Simulation summary

Compound	Symmetry	Case	Theory	Calculated band gap [eV]	measured
β-tin	-	under uniaxial strain of -1.2% in the [100] direction	DFT (r2SCAN)	0.00	unstrained Sn (I41/amd): band gap 0 eV (a metal, no gap)
Pb4S2SeTe	Cm	-	HSE12s+SOC	0.16	-
HfNbN	Cmmm	-	HISS	0.00	-
Al2Ga2TeSSe4	Pm	-	rVV10	0.22	-